DFT results

At the DFT-HSE06 level, Si on Hf's site next to W on Hf's site in monoclinic HfO2 (P21/c) (net spin 1 μB at charge +1 and 2 μB at charge 0, in a metastable form at charge 0) (remark: the host also self-traps holes; such barriers missed their lab check, and real ones can be far lower) shows a Marcus hole-capture barrier, q = 0 of 2.33 eV.
According to DD-r2SCAN, a substitutional Cd atom in diamond cubic elemental silicon (Fd-3m, #227) (spin magnetic moments of 2 and 1 μB in charge states 0 and -1, respectively) (remark: the spin is unsure; the carrier changes its orbital on the way; such barriers missed their lab check, and real ones can be far lower) has a Marcus barrier for conduction-band electron capture by the 0 charge state of 0.69 eV and a Marcus hole-capture barrier, q = -1 of 0.29 eV.
At the HISS level, a defect pair of the H interstitial and Al-site Ga in sapphire (aluminium oxide) (total magnetic moment 0 μB for q = +1 and 1 μB for q = 0, metastable configuration at q = +1) (remark: one charge is never the lowest (negative U); other motions may carry the capture; one vibration describes it poorly; from an extrapolated curve; such barriers missed their lab check, and real ones can be far lower) shows a Marcus hole-capture barrier, q = 0 of 0.26 eV.